an Au4Ta(110) slab in I4/mmm, No. 139 (6.2 Å film) was studied in r2SCAN, where its work function φ equals 4.78 eV.

Within rVV10, a SnAuAg(110) slab in F-43m, No. 216 (11.3 Å film) is found to have a work function φ of 4.59 eV.

a Ru3Mo2W(11-20) slab in P-6m2, No. 187 (6.9 Å film) was studied in PBEsol, where its work function φ equals 4.26 eV.

Within HSE06, a RuB(010) slab in Immm, No. 71 (4.9 Å film) is found to have a work function φ of 5.61 eV.

Within HISS, an AgZr4(101) slab in I4/mmm, No. 139 (9.4 Å film) is found to have a work function φ of 3.29 eV.

Within r2SCAN, an Al3Fe4Si(110) slab in P4/mmm, No. 123 (6.0 Å film) (remark: doubtful) is found to have a work function φ of 4.66 eV.

Within HSE12s, an AuNiPd2(11-20) slab in R-3m, No. 166 (4.1 Å film) (remark: doubtful: the run may have ended in a false, metastable or unconverged electronic or spin state) is found to have a work function φ of 4.59 eV.

The (0001) surface of Fe4Co3 in R-3m (11.3 Å film) was studied in v2-sregTM, where its work function φ equals 4.08 eV.

Within HSE06, a (110) thin film of Ru2WSi (about 8 Å thick (on the ordered crystal's own axes)) is found to have a work function φ of 4.75 eV.

A neutral vacancy on the S sublattice (VS) (next to 1 Mo and 2 Zr) in a sheet of MoWZrS6 (27-atom cell) was studied in PBEsol, where its work function φ equals 5.63 eV.

Within BEEF-vdW, a Ni2CoRu(11-20) slab in P-6m2, No. 187 (3.8 Å film) is found to have a work function φ of 4.70 eV.

Within AM05, a (0001) thin film of SnCu3 (about 8 Å thick, with In for the outermost Sn) is found to have a work function φ of 4.45 eV.